crystal	case	method	remark	μ_⊥(TS) − μ_⊥(initial surface) per cell, positive toward the vacuum [e Å]	Hirshfeld charge at the saddle point on the F atom taking part in the reaction [e]	Hirshfeld charge at the saddle point on the H atom taking part in the reaction [e]
silicon (100) surface in the 2×1 reconstruction with one fluorine atom at each end of every dimer	etch step (*Si)2(*SiF)SiF + HF(g) → (*Si)(*SiF)SiF2 + *SiH (HF breaking the Si-Si back bond; doped with P; P in place of a subsurface Si, two bonds from the site), simulation cell of 1.18 nm²	r2SCAN+rVV10	a state is metallic, and so sensitive to the k-mesh	0.02	-0.07	0.08